* amorphous In-Ga-Zn oxide (In:Ga:Zn = 1:1:4), O atom (of a hydroxyl; neighbours Zn at 2.05 Å (which has 4 O), Zn at 2.05 Å (4 O), Zn at 2.15 Å (4 O); H at 0.987 Å; 0.99 Å from the defect) at interstitial H (charge +1; as a hydroxyl; nearest metals Zn at 2.5 Å, Zn at 2.5 Å, Zn at 2.6 Å, Zn at 2.7 Å and Ga at 3.2 Å): r²SCAN with a full core hole (remark: such values missed their lab check; a learned potential made the glass) E_onset(with defect) − E_onset(without defect) for the same atom's O K-edge absorption 1.97 eV, O K-edge absorption centroid shift relative to the same atom without the defect 0.67 eV
* In2O3 in the amorphous state, O atom (of a hydroxyl; neighbours In at 2.18 Å (which has 5 O), In at 2.20 Å (6 O), In at 2.25 Å (5 O); H at 0.972 Å; 0.97 Å from the defect) at interstitial H (charge +1; as a hydroxyl; nearest metals In at 2.6 Å, In at 2.6 Å, In at 2.7 Å, In at 3.1 Å and In at 3.3 Å): r²SCAN with half a core hole (remark: such values missed their lab check; a learned potential made the glass) E_onset(with defect) − E_onset(without defect) for the same atom's O K-edge absorption 2.65 eV, O K-edge absorption centroid shift relative to the same atom without the defect 1.51 eV
* amorphous 3:1:2 indium-gallium-zinc oxide, O atom (neighbours Zn at 1.97 Å (which has 3 O), Zn at 2.00 Å (4 O), Zn at 2.09 Å (4 O), In at 2.10 Å (5 O); 2.43 Å from the defect) at an O vacancy (charge 0; the missing O was bonded to 2 In and 2 Zn; nearest metals Zn at 1.7 Å, In at 2.0 Å, Zn at 2.3 Å, In at 2.5 Å and In at 3.2 Å): LAK with a full core hole on r²SCAN geometries (remark: such values missed their lab check; a learned potential made the glass; it may ionize in a larger cell) E_onset(with defect) − E_onset(without defect) for the same atom's O K-edge absorption 0.06 eV, O K-edge absorption centroid shift relative to the same atom without the defect -0.24 eV
* amorphous InGaO_x (In/Ga = 1/1), O atom (of a hydroxyl; neighbours Ga at 1.88 Å (which has 4 O), Ga at 2.12 Å (5 O), In at 2.39 Å (6 O); H at 0.999 Å; 1.0 Å from the defect) at interstitial H (charge +1; as a hydroxyl; nearest metals Ga at 2.3 Å, Ga at 2.3 Å, Ga at 2.5 Å, Ga at 2.9 Å and In at 3.2 Å): r²SCAN with half a core hole (remark: such values missed their lab check; a learned potential made the glass) E_onset(with defect) − E_onset(without defect) for the same atom's O K-edge absorption 1.46 eV, O K-edge absorption centroid shift relative to the same atom without the defect 1.31 eV
* amorphous InZnO_x (In/Zn = 1/1), O atom (neighbours Zn at 1.98 Å (which has 4 O), Zn at 2.00 Å (4 O), Zn at 2.06 Å (4 O), In at 2.17 Å (5 O); 2.73 Å from the defect) at an O vacancy (charge 0; the missing O was bonded to 3 In; nearest metals In at 1.8 Å, In at 1.9 Å, In at 2.7 Å, Zn at 3.0 Å and Zn at 3.3 Å): LAK with a full core hole on r²SCAN geometries (remark: such values missed their lab check; a learned potential made the glass) E_onset(with defect) − E_onset(without defect) for the same atom's O K-edge absorption -0.21 eV, O K-edge absorption centroid shift relative to the same atom without the defect -0.10 eV
* amorphous InGaZnO4 cooled from the melt at 3 K/ps, O atom (neighbours In at 2.16 Å (which has 6 O), In at 2.18 Å (6 O), In at 2.19 Å (6 O); 3.76 Å from the defect) at an O vacancy (charge 0; the missing O was bonded to 2 Ga and 1 Zn; nearest metals Zn at 1.4 Å, Ga at 1.6 Å, Ga at 2.6 Å, Ga at 3.2 Å and Zn at 3.5 Å): r²SCAN with a full core hole (remark: such values missed their lab check; a learned potential made the glass) E_onset(with defect) − E_onset(without defect) for the same atom's O K-edge absorption -0.60 eV, O K-edge absorption centroid shift relative to the same atom without the defect -0.24 eV
* Ga2O3 in the amorphous state, O atom (neighbours Ga at 1.87 Å (which has 4 O), Ga at 1.91 Å (4 O), Ga at 1.93 Å (5 O); 2.3 Å from the defect) at an O vacancy (charge +2; the missing O was bonded to 3 Ga; nearest metals Ga at 2.0 Å, Ga at 2.1 Å, Ga at 2.7 Å, Ga at 3.0 Å and Ga at 3.0 Å): r²SCAN with half a core hole (remark: such values missed their lab check; a learned potential made the glass) E_onset(with defect) − E_onset(without defect) for the same atom's O K-edge absorption 0.43 eV, O K-edge absorption centroid shift relative to the same atom without the defect 0.16 eV
* amorphous 3:1:1 indium-gallium-zinc oxide, O atom (of a hydroxyl; neighbours Ga at 2.04 Å (which has 5 O), In at 2.28 Å (5 O), In at 2.34 Å (6 O); H at 0.979 Å; 0.98 Å from the defect) at interstitial H (charge +1; as a hydroxyl; nearest metals Ga at 2.5 Å, Zn at 2.6 Å, In at 2.7 Å, In at 2.9 Å and In at 3.1 Å): r²SCAN with a full core hole (remark: such values missed their lab check; a learned potential made the glass) E_onset(with defect) − E_onset(without defect) for the same atom's O K-edge absorption 1.92 eV, O K-edge absorption centroid shift relative to the same atom without the defect 0.80 eV
* amorphous 1:3:6 indium-gallium-zinc oxide, O atom (neighbours Ga at 1.93 Å (which has 4 O), Zn at 2.00 Å (4 O), Zn at 2.00 Å (4 O), In at 2.51 Å (5 O); 2.87 Å from the defect) at an O vacancy (charge +2; the missing O was bonded to 1 In and 2 Zn; nearest metals In at 2.3 Å, Zn at 2.6 Å, Zn at 2.9 Å, Zn at 2.9 Å and Zn at 3.1 Å): LAK with a full core hole on r²SCAN geometries (remark: such values missed their lab check; a learned potential made the glass) E_onset(with defect) − E_onset(without defect) for the same atom's O K-edge absorption -0.64 eV, O K-edge absorption centroid shift relative to the same atom without the defect -0.14 eV
* amorphous InGaO_x (In/Ga = 3/1), O atom (neighbours Ga at 1.91 Å (which has 5 O), In at 2.09 Å (5 O), In at 2.35 Å (6 O), In at 2.40 Å (6 O); 2.88 Å from the defect) at an O vacancy (charge +2; the missing O was bonded to 2 In and 1 Ga; nearest metals In at 2.1 Å, Ga at 2.4 Å, In at 2.8 Å, In at 3.1 Å and In at 3.5 Å): r²SCAN with a full core hole (remark: such values missed their lab check; a learned potential made the glass; includes a lasting rearrangement of the glass) E_onset(with defect) − E_onset(without defect) for the same atom's O K-edge absorption 0.09 eV, O K-edge absorption centroid shift relative to the same atom without the defect -0.43 eV
* amorphous In-Ga-Zn oxide (In:Ga:Zn = 2:1:1), O atom (neighbours Ga at 1.86 Å (which has 4 O), Ga at 1.97 Å (5 O), In at 2.11 Å (6 O); 2.4 Å from the defect) at an O vacancy (charge 0; the missing O was bonded to 2 Ga and 1 Zn; nearest metals Zn at 1.5 Å, Ga at 1.6 Å, Ga at 2.3 Å, Ga at 2.5 Å and Ga at 3.4 Å): r²SCAN with a full core hole (remark: such values missed their lab check; a learned potential made the glass) E_onset(with defect) − E_onset(without defect) for the same atom's O K-edge absorption -0.51 eV, O K-edge absorption centroid shift relative to the same atom without the defect -0.25 eV
* amorphous In-Ga-Zn oxide (In:Ga:Zn = 2:1:2), O atom (of a hydroxyl; neighbours Ga at 2.04 Å (which has 5 O), Ga at 2.07 Å (5 O), Zn at 2.13 Å (5 O); H at 0.974 Å; 0.97 Å from the defect) at interstitial H (charge +1; as a hydroxyl; nearest metals Ga at 2.3 Å, Zn at 2.4 Å, Ga at 2.5 Å, Ga at 2.9 Å and In at 3.3 Å): LAK with a full core hole on r²SCAN geometries (remark: such values missed their lab check; a learned potential made the glass; includes a lasting rearrangement of the glass) E_onset(with defect) − E_onset(without defect) for the same atom's O K-edge absorption 1.87 eV, O K-edge absorption centroid shift relative to the same atom without the defect 1.15 eV
* amorphous 1:3:2 indium-gallium-zinc oxide, O atom (neighbours Ga at 1.88 Å (which has 4 O), Ga at 1.90 Å (4 O), Ga at 1.99 Å (5 O); 3.3 Å from the defect) at an O vacancy (charge +2; the missing O was bonded to 1 In, 1 Ga and 1 Zn; nearest metals Zn at 2.4 Å, In at 2.5 Å, Ga at 2.8 Å, Zn at 3.1 Å and Zn at 3.3 Å): r²SCAN with a full core hole (remark: such values missed their lab check; a learned potential made the glass) E_onset(with defect) − E_onset(without defect) for the same atom's O K-edge absorption 0.72 eV, O K-edge absorption centroid shift relative to the same atom without the defect 0.44 eV
* amorphous In-Ga-Zn oxide (In:Ga:Zn = 4:2:3), O atom (neighbours In at 2.01 Å (which has 4 O), In at 2.17 Å (6 O), In at 2.30 Å (6 O), Zn at 2.32 Å (5 O); 2.28 Å from the defect) at an O vacancy (charge +2; the missing O was bonded to 2 In and 1 Zn; nearest metals Zn at 2.0 Å, In at 2.4 Å, In at 2.6 Å, In at 3.1 Å and Zn at 3.1 Å): r²SCAN with half a core hole (remark: such values missed their lab check; a learned potential made the glass) E_onset(with defect) − E_onset(without defect) for the same atom's O K-edge absorption -0.49 eV, O K-edge absorption centroid shift relative to the same atom without the defect -0.03 eV
* amorphous InZnO_x (In/Zn = 1/3), O atom (neighbours Zn at 1.84 Å (which has 3 O), Zn at 1.92 Å (4 O), Zn at 2.01 Å (4 O), Zn at 2.12 Å (5 O); 2.83 Å from the defect) at an O vacancy (charge +2; the missing O was bonded to 2 In and 1 Zn; nearest metals In at 2.3 Å, Zn at 2.3 Å, In at 2.7 Å, Zn at 2.8 Å and Zn at 2.9 Å): r²SCAN with a full core hole (remark: such values missed their lab check; a learned potential made the glass) E_onset(with defect) − E_onset(without defect) for the same atom's O K-edge absorption -0.63 eV, O K-edge absorption centroid shift relative to the same atom without the defect -0.25 eV
* amorphous 5:1:3 indium-gallium-zinc oxide, O atom (of a hydroxyl; neighbours Zn at 1.96 Å (which has 4 O), In at 2.20 Å (6 O), In at 2.63 Å (6 O); H at 0.997 Å; 1.0 Å from the defect) at interstitial H (charge +1; as a hydroxyl; nearest metals Zn at 2.4 Å, In at 2.5 Å, In at 2.8 Å, In at 3.0 Å and In at 3.1 Å): r²SCAN with a full core hole (remark: such values missed their lab check; a learned potential made the glass) E_onset(with defect) − E_onset(without defect) for the same atom's O K-edge absorption 1.85 eV, O K-edge absorption centroid shift relative to the same atom without the defect 0.86 eV